DFT results

With rev-vdW-DF2, we obtain for N* on Cu(111) a minimum adsorbate–surface N–Cu distance of 1.83 Å.